- TaW2MoSi8 (Cmmm): r²SCAN E_f -0.36 eV atom⁻¹
- Mg3MoP4 (Pmn21): PET-OMAD-S (machine-learned potential) E_f -0.22 eV atom⁻¹
- ZnGa2S2Te2 (P1): GGA-PBEsol E_f -0.52 eV atom⁻¹
- CsKPdI2Cl2 (P2/m): r²SCAN E_f -1.44 eV atom⁻¹